Computed values

DD-r2SCAN + one-dimensional multiphonon theory with HSE06 coupling run on α-GaN, Fe–F complex (Fe_Ga–F_i), net spin moment: 3 μB for charge +1, 4 μB for charge 0, metastable defect configuration for charge +1 (remark: the same atoms are lower as another defect; the pair isn't bound at some charges; from an extrapolated curve; near or past the s-wave limit, so it only shows fast capture; such values missed their lab check badly, and real capture can be far faster) finished: σ_p (direct multiphonon, 300 K, q = 0) = 9.5e-14 cm²